Simulation summary

* MgErTlBr6 in P-31c, no. 163: r²SCAN+rVV10 (remark: 4f levels left out) ΔE_hull 25 meV per atom, ρ 4.84 g/cm^3, formation energy E_f calculated with spin–orbit coupling (SOC) -1.690 eV atom⁻¹
* EuMg2Bi2 in P-3m1: r²SCAN+rVV10 average atomic basin volume of europium from Bader analysis 23.2 Å3, average atomic basin volume of magnesium from Bader analysis 8.3 Å3, average atomic basin volume of bismuth from Bader analysis 57.1 Å3
* Ba2N2S in C2/c, no. 15: r²SCAN+rVV10 first-neighbor distance r(N–N) 1.23 Å, closest Ba–N contact distance 2.66 Å, closest Ba–S contact distance 3.14 Å
* TlH2F8As in C2/m, no. 12: r²SCAN shifted to the HSE06 gap real part of the refractive index for E ∥ b at 589 nm 1.47, refractive index for 589 nm light polarised parallel to the a-axis 1.47, refractive index n for 589 nm light polarised normal to (001) 1.51
* ScLa4Te5 in I4/mmm, no. 139: r²SCAN+rVV10 interband imaginary permittivity ε″ at 3 eV 3.9, interband imaginary permittivity ε″ at 5 eV 8.5
* GaAu5Mg in P4/mmm, no. 123: r2SCAN meta-GGA average volume per atom 18.0 Å³/atom
* Hf4CaN5 in R-3m, no. 166: r2SCAN meta-GGA interband imaginary permittivity ε″ at 0.5 eV 42, interband imaginary permittivity ε″ at 0.75 eV 27, interband imaginary permittivity ε″ at 1 eV 28, interband imaginary permittivity ε″ at 1.25 eV 25, interband imaginary permittivity ε″ at 1.5 eV 11, interband imaginary permittivity ε″ at 2 eV 1.2
* Sr3Au6Sn5 in Pmmn: r2SCAN meta-GGA density of states at the Fermi level 0.36 per eV per atom
* lead(IV) oxide (PbO2) in I4/m, no. 87: r2SCAN meta-GGA energy separation between the two highest valence bands 0.00 eV
* GaZnNi2Sc4 in R-3m, no. 166: r2SCAN meta-GGA 4s orbital population per Ga atom (occupied states) 1.3, occupied Ga 4s band centre relative to EF -6.79 eV, 4p orbital population per Ga atom (occupied states) 2.9, occupied Ga 4p band centre relative to EF -2.40 eV
* Co4Lu5Si14 in P21/c, no. 14: r2SCAN meta-GGA closest Co–Si contact distance 2.25 Å, first-neighbor distance r(Si–Si) 2.38 Å, closest Lu–Si contact distance 2.84 Å
* NiGa4Al in I4/mcm: r2SCAN meta-GGA average atomic basin volume of nickel from Bader analysis 16.1 Å3, average atomic basin volume of gallium from Bader analysis 17.0 Å3, average atomic basin volume of aluminum from Bader analysis 9.1 Å3
* CuPd3Sc4 in P4/mmm, no. 123: r2SCAN meta-GGA formation enthalpy -0.75 eV atom⁻¹
* FeW2Ta3 in P4/mmm, no. 123: r2SCAN meta-GGA elastic constant C11 376 GPa, elastic constant C12 168 GPa, elastic constant C13 162 GPa, elastic constant C33 397 GPa, elastic constant C44 75.6 GPa, elastic constant C66 75.3 GPa
* cobaltous hydroxide (Co(OH)2) in C2/m, no. 12: r²SCAN+U+rVV10 average volume per atom 7.9 Å³/atom
* BiNa2Cs in P-3m1, no. 164: r²SCAN+rVV10 shifted to the HSE06 gap theoretical absorption onset energy minus bandgap 0.19 eV, direct optical absorption onset E_onset at 10 μm⁻¹ 1.68 eV, optical absorption coefficient for vertical transitions at a wavelength of 589 nm 19 per μm, ideal solar conversion efficiency of a 0.5 micron thick PV cell without phonon-assisted absorption 11.5 %
* Y3AgAl3 in C2/m: r2SCAN meta-GGA theoretical band-gap energy 0.00 eV
* LaYCuAg in P4mm: r2SCAN meta-GGA La 5d projected DOS at the Fermi level (states/eV per La atom) 1.22, La 4f projected DOS at the Fermi level (states/eV per La atom) 0.12, Y 4d projected DOS at the Fermi level (states/eV per Y atom) 0.77, Cu 3d projected DOS at the Fermi level (states/eV per Cu atom) 0.11, Ag 4d projected DOS at the Fermi level (states/eV per Ag atom) 0.056
* NaGdN4H8 in C2/c, no. 15: r2SCAN meta-GGA mh* (⊥ bc plane) 4.3 m_0, c-axis hole mass mh,c 9.8 m_0, effective mass of holes in the b direction 10 m_0
* InPt2Sr5 in I4/mcm, no. 140: r2SCAN meta-GGA Sr 4d projected DOS at the Fermi level (states/eV per Sr atom) 0.26, Pt 5d projected DOS at the Fermi level (states/eV per Pt atom) 0.049, In 5s projected DOS at the Fermi level (states/eV per In atom) 0.027, In 5p projected DOS at the Fermi level (states/eV per In atom) 0.57
* Bi2GaZr3Hf3 in P-62m, no. 189: r2SCAN meta-GGA product of resistivity and electron mean free path along the least favourable axis 82.1 ×10⁻¹⁶ Ω m²
* Rh4ZrMgSc2 in R-3m, no. 166: r2SCAN meta-GGA average volume per atom 16.4 Å³/atom
* BiYO4 in C2/c, no. 15: r²SCAN+SOC Eg (r2SCAN+SOC) 1.26 eV
* Cu3Pt2 in R-3m, no. 166: r2SCAN meta-GGA lightness in the CIE L*a*b* color space 86, a* value 1, CIELAB b* 8, CIE 1976 a,b chroma 8